Calculated properties

[r2SCAN+rVV10] Rb3NaAg2Bi2 in Pm: E(VB) − E(VB−1) = 0.04 eV